Simulation summary

Crystal  Case  Method  Remark  Formation energy, charge state -1 [eV]
hydrogen interstitial close to the amorphous HfO2/amorphous InGa3Zn2O8 interface  on the a-InGa3Zn2O8 side, 1.9 Å from interface 2, bonds: 1 O at charge +1, 1 In at charge -1, Fermi level at the valence band maximum of a-InGa3Zn2O8, chemical potential from H2 molecules  hybrid DFT (HSE06)  one site in one model; not checked against measurements  4.09